We ran LDA on orthorhombic molybdic anhydride (Pna2₁, No. 33) (shear strain of +2.25% between the [001] and [010] directions) and found that its mean distance to the nearest neighbour is 1.770 Å, its shortest distance from Mo to its first shell of neighbours is 1.742 Å and its longest distance from Mo to its first shell of neighbours is 2.142 Å.